Calculated properties

* TaPb2LaO6 (Pmm2, No. 25): DFT (PBEsol) minimum optical phonon frequency ω_min at the Γ point (imaginary modes negative) -108.8 1/cm